## Si0.5Ge0.5(100)-(2×1), with one H on each dimer atom, etch step (*Ge)2(*SiH)GeH + H2O(g) → (*Ge)(*SiH)GeH(OH) + *GeH (H2O breaking the Ge-Ge back bond), 1.22 nm² cell
ωB97M-V//r2SCAN+rVV10 results
remark: not checked against measurements; one random arrangement of the alloy
adsorption energy of the reactant in the initial state, negative when bound: -0.25 eV
product energy with respect to the separated reactants: 0.72 eV